HSE06 (relaxed in HSE06) predicts that interstitial H in a non-crystalline In-Ga-Zn mixed oxide (In:Ga:Zn = 2:1:1 by moles of metal) (mean over samples) (remark: a learned potential made the glass; the activation energy is too high, to judge by measurements) has a long-range diffusion barrier relative to the most stable site, q = +1 of 1.36 eV.
rev-vdW-DF2 on r2SCAN+rVV10 geometries predicts that one NO molecule in organosilicate glass (SiCOH) with one methyl group to three Si (modelled as Si30C10O55H30) (at one cell's bottleneck, centred 2.06 Å from the nearest atom of the undisturbed glass, closest contact N to H 2.42 Å) (remark: not checked against measurements; the glass is a bond-switching model; the search can miss sites where the gas takes an electron or reacts; the gas only turns or shifts at the saddle; the top is approximate, as no saddle converged) has a gas permeation barrier, taken as the maximum insertion energy along the easiest path through the glass with respect to the free gas of 0.25 eV and a migration barrier from the lowest-energy site to the highest saddle point on the most favorable path through the glass of 0.50 eV.